Calculated properties

- RbBiGeS4 in P21/c, on the r2SCAN+rVV10 structure: DD-RSH-CAM with spin-orbit coupling calculated least direct gap 2.86 eV
- α-MgH2 in P42/mnm, on the r2SCAN structure: B3LYP calculated least direct gap 6.44 eV